compound; space group; case; functional; average DOS within approximately ±0.4 eV of the Fermi level [states/eV per atom]
Te4Zr5; No. 87; Na_Zr (12-fold site), 1-in-15 replacement; r2SCAN meta-GGA; 0.596